Compound, Symmetry, System, Method, Remark, Result
zinc-blende InSb, F-43m, Pd on In's site, DFT-HSE06, a further charge may be stable; this method missed its lab check, sole stable charge state 0.00 e
V_Ga near the interface of Al2O3 on Ga-terminated GaAs(001), -, "0.1 Å deep in GaAs, measured from interface 1 (upper cation-terminated (001) face of GaAs against Al2O3), 2 As + 3 O neighbours", DFT-HSE06, one site in one model; the defect moves or rebonds away from this site, net spin polarization N↑ − N↓ in charge state +1 0.00 μB; minimum O-As distance across the vacancy (q = +1) 1.81 Å
Sb in place of one Si atom in the top plane of the Mo/Si-terminated tetragonal MoSi2(110) surface, -, Sb relaxes off the site, rev-vdW-DF2, this method missed its lab check on pure metals, "substitutional impurity formation energy (μ_Sb set by gaseous SbH3 minus 3/2 H2, μ_Si by bulk solid Si) -1.64 eV; energy of segregation from the corresponding site 4.5 Å deep to this site (negative if favorable) -2.24 eV"
amorphous indium gallium zinc oxide with an atomic ratio of In:Ga:Zn = 2:3:1, -, "O atom (bonded to 3 In and 1 Ga; 3.71 Å from the defect) at interstitial H (charge -1; as a hydroxyl; nearest metals Zn at 2.4 Å, Ga at 2.6 Å, In at 2.7 Å, In at 2.8 Å and Ga at 3.0 Å)", DFT-r2SCAN, "not checked against measurements; a learned potential made the glass; it may ionize in a larger cell; metals trap two of the electrons, and in HSE06 such forms are almost never as stable as charge +1; without the cell's charged background, about 0.2 eV higher per unit of positive charge; with the core hole its sign may differ", initial-state O 1s core-level shift (CLS) from the mean O binding energy in the defect-free film -0.20 eV; initial-state O 1s core-level binding energy shift relative to the same atom in the defect-free structure 0.23 eV
a free-standing (001) film of 6 cation layers cut from θ (C2/m) Al2O3, -, "indexed on a 11.8 × 2.9 × 5.6 Å cell, 2×1 cell, with 2 HF taken up on each face per 34 Å² cell", one-shot HSE06 on r²SCAN+rVV10 orbitals and geometries, not checked against measurements; sensitive to the arrangement of H, "ionisation energy minus that of the adsorbate-free film (taken from the bulk valence band edge, mean of both sides) -1.91 eV"
α-quartz SiO2, -, "Mg–Na defect pair (Mg(Si)–Na(i)), charge 0, spin 1/2, about C1 symmetry, nucleus: O with 1 Si at 1.64 Å, 1 Mg at 1.97 Å and 1 Na at 2.46 Å, with the most spin", PBEsol on HSE06 geometries, -, "isotropic part of the ¹⁷O hyperfine tensor -34.8 MHz; axial component of the ¹⁷O hyperfine tensor, (A∥ − A_iso)/2 -68.9 MHz; oxygen-17 quadrupole coupling constant (QCC) -6.15 MHz; Voronoi atomic spin population ρ 0.448 electrons"
a shorted capacitor of wurtzite AlN (0001) between Ru(0001) electrodes, -, "8 cation planes thick, hcp Ru strained to fit the film, abrupt single-domain model, with 2/3 N added for each outermost cation at its top interface, polarized toward the top interface, planes counted from the interface that the polarization points away from", r²SCAN+rVV10, not checked against measurements, average atoms-in-molecules (AIM) charge per cation in cation layer 1 2.39 e; average atoms-in-molecules (AIM) charge per cation in cation layer 2 2.40 e; average atoms-in-molecules (AIM) charge per cation in cation layer 3 2.40 e; average atoms-in-molecules (AIM) charge per cation in cation layer 4 2.40 e; average atoms-in-molecules (AIM) charge per cation in cation layer 5 2.40 e; average atoms-in-molecules (AIM) charge per cation in cation layer 6 2.40 e
Hf2Si2O5N2 glass, -, "reaction Hf-O + NH3 → Hf-NH2 + H-O of one molecule with one Hf-O bond, average of 3 typical bonds", PBE0-D3(BJ) on r²SCAN+rVV10 geometries, the same calculation in r2SCAN+rVV10 missed its lab check on reaction energies; a learned potential made the glass; the search is unsure in glasses with a metal; at some sites the attacked bond doesn't fully break, "energy change on reaction, starting from the free gas and the gas-free glass (negative when favoured) 1.07 eV"
zinc-blende GaP, F-43m, "Ir on Ga's site, net spin 0 μB at charge 0 and 1 μB at charge -1, in a metastable form at charge -1", DFT-HSE06, "the spin is unsure; such barriers missed their lab check, and real ones can be far lower", Marcus barrier height for electron trapping at the defect with charge 0 1.13 eV; Marcus activation energy for hole capture by the defect in charge state -1 1.87 eV
"Si(111), with one H on each top Si atom", -, "etch step (*Si)2SiI2 + I2(g) → (*Si)SiI3 + *SiI (I2 breaking the Si-Si back bond; once the site has reacted with 1 HI), 1.15 nm² cell", HSE06-D3(BJ)//r²SCAN+rVV10 with a ωB97M-V cluster correction, not checked against measurements, reactant adsorption energy (negative if bound) -0.52 eV
amorphous In-Ga-Zn oxide (In:Ga:Zn = 1:4:1), -, "Zn atom (bonded to 4 O; 3.64 Å from the defect) at an O vacancy (charge +2; the missing O was bonded to 2 Ga and 1 Zn; nearest metals Zn at 2.0 Å, Ga at 2.4 Å, Ga at 3.0 Å, Zn at 3.5 Å and In at 3.6 Å)", DFT-r2SCAN, "not checked against measurements; a learned potential made the glass; without the cell's charged background, about 0.2 eV higher per unit of positive charge; with the core hole its sign may differ", initial-state Zn 1s core-level shift (CLS) from the mean Zn binding energy in the defect-free film 0.37 eV; initial-state Zn 1s core-level binding energy shift relative to the same atom in the defect-free structure 0.15 eV
gaseous Ru(PhEt)(dmbd), -, "name: (2,3-dimethylbutadiene)(ethylbenzene)ruthenium", binary-encounter-Bethe (BEB) theory on G0W0 levels//ωB97X-D3(BJ), not checked against measurements, "electron-impact ionization rate constant (Maxwellian EEDF, T_e = 2 eV) 3.1e-15 m³/s; electron-impact ionization rate constant (Maxwellian EEDF, T_e = 3 eV) 1.7e-14 m³/s; electron-impact ionization rate constant (Maxwellian EEDF, T_e = 5 eV) 8.2e-14 m³/s; electron-impact ionization rate constant (Maxwellian EEDF, T_e = 10 eV) 3.6e-13 m³/s"